crystal; space group; case; functional; remark; γ_surf [J/m²]
Ag2Zn3Ga2 (100); C2/m, No. 12; 4.3 Å film; GGA-PBEsol; -; 1.0
Cs2MoOCl5 (100); I4mm, No. 107; 10.7 Å film; HSE; -; 0.1
FeAsSe (010); P21/c, No. 14; 5.8 Å film; r²SCAN; -; 1.1
NaClF2; R-3m; (10-10) surface, 6.5 Å film; GGA-PBEsol; -; 0.3
Sn5As4P; I4/mmm; (100) surface, 8.0 Å film; GGA-PBEsol; -; 0.6
Mg2Zn3SSe4; Imm2; (010) surface, 8.1 Å film; PET-OMat-S (machine-learned potential); -; 0.4
Co4Pd2Ni (11-20); R3m, No. 160; 5.1 Å film; MACE-MPA-0 (machine-learned potential); -; 1.9
ordered AlP0.5As0.5 (11-20); P-6m2, No. 187; 5.5 Å film; GGA-PBEsol; -; 0.6
FeCo3Ga2 (110); P4/mmm, No. 123; 6.0 Å film; GGA-PBEsol; -; 2.0
Sc4SiPS2 (100); I-4m2, No. 119; 10.5 Å film; HSE; doubtful: it includes the strain energy of another functional's geometry; 0.7
Sr3Ca4Zn (110); P4/mmm, No. 123; 5.5 Å film; PET-MAD-S 1.6 (machine-learned potential); -; 0.5
Ta2Nb2CN3 (11-20); P-3m1, No. 164; 6.1 Å film; HSE12; doubtful: it includes the strain energy of another functional's geometry; 2.6
CsOsNO3 (010); Pnma, No. 62; 7.3 Å film; GGA-PBEsol; -; 0.1
YPtGa4 (110); Cmcm, No. 63; 4.1 Å film; PET-MAD-S 1.6 (machine-learned potential); -; 1.2
LaAgZn2 (110); Fm-3m, No. 225; 7.2 Å film; GGA-PBEsol; -; 1.0
MgY6Ru5 (001); Immm, No. 71; 21.6 Å film; GGA-PBEsol; -; 1.7
V3AgS6 (11-20); R-3, No. 148; 10.9 Å film; rMS-RPBEl; doubtful: it includes the strain energy of another functional's geometry; 0.0
WSi (110); P4/nmm, No. 129; 11.2 Å film; HISS; doubtful: it includes the strain energy of another functional's geometry; 2.8
Co2Ag; P-3m1; (10-11) surface, 4.5 Å film; EAM (force field); -; 1.5
MgPd2As (001); Pnma, No. 62; 11.2 Å film; PET-MAD-S 1.6 (machine-learned potential); -; 1.0
BaSrPdAg (110); F-43m, No. 216; 8.1 Å film; GGA-PBEsol; -; 0.5
TiAu9 (010); C2/m, No. 12; 8.0 Å film; GGA-PBEsol; -; 1.4
TmAgSe2 (001); P212121, No. 19; 6.8 Å film; PET-OMat-S (machine-learned potential); -; 0.3
PdNi4Cu4 (001); I4/mmm, No. 139; 5.3 Å film; HSE; doubtful: it includes the strain energy of another functional's geometry; 1.1
MgLaPd2Al (100); P4/nmm, No. 129; 8.5 Å film; SevenNet-0 (machine-learned potential); -; 0.8
LaAgPb (11-20); P63mc, No. 186; 9.7 Å film; DFT-LDA; doubtful: it includes the strain energy of another functional's geometry; 1.1
Sr3Ga4 (100); Immm, No. 71; 4.3 Å film; r²SCAN; -; 0.7
ordered In0.25Ga0.75 (100); I4/mmm, No. 139; 10.2 Å film; HSE; doubtful: it includes the strain energy of another functional's geometry; 0.5
Zr2TiAl3 (10-10); P63/mmc, No. 194; 9.3 Å film; HSE; doubtful: it includes the strain energy of another functional's geometry; 1.8
Gd2SCl4 (001); C2/c, No. 15; 10.3 Å film; MACE-MPA-0 (machine-learned potential); -; 0.5
orthorhombic NiGe (010); -; 3.4 Å film; DFT-LDA; doubtful: it includes the strain energy of another functional's geometry; 1.6
MgZn2O3 (10-10); P-3m1, No. 164; 10.4 Å film; AM05; doubtful: it includes the strain energy of another functional's geometry; 2.7